[r2SCAN+rVV10] initially bare monoclinic ZrO2(-111), after replacing 5.3 O per nm² by 2 Br each, 1.33 nm² cell (remark: a rebuilt layer, which a real surface needn't reach; from a provisional projection): average ICOHP of the Br-Zr bonds for added Br coordinated to 2 Zr = -2.67 eV, mean BO(Br–Zr) by ICOBI, added Br bonded to 2 Zr = 0.49